Computed values

Q: What does r2SCAN shifted to the HSE06 gap give for RbZnBe3F9 (P-6c2)?
A: The static refractive index n(0) is 1.36, the optical dielectric constant is 1.84, the n(589 nm) is 1.36, the zero-frequency electronic birefringence Δn(0) is 0.003, the birefringence at 589 nm is 0.004 and the Abbe no. is 130.

Q: What does r2SCAN shifted to the HSE06 gap give for TlCaBiO4 (Imma)?
A: The static refractive index n(0) is 2.20, the optical dielectric constant is 4.86, the n(589 nm) is 2.33, the zero-frequency electronic birefringence Δn(0) is 0.020, the birefringence at 589 nm is 0.050 and the photon energy at which the direct absorption coefficient reaches 1 μm⁻¹ is 2.70 eV.